DFT results

We ran r2SCAN meta-GGA on a Zn atom (bonded to 3 O at 1.86 to 1.97 Å) in a-InGaZnO<sub>4</sub> at a low density of 4.75 g/cm³ (quenched structure 1, no defects) (remark: such values missed their lab check; a learned potential made the glass) and found that its quadrupole coupling C_Q of ⁶⁷Zn is 49.9 MHz and its field-gradient asymmetry η is 0.45.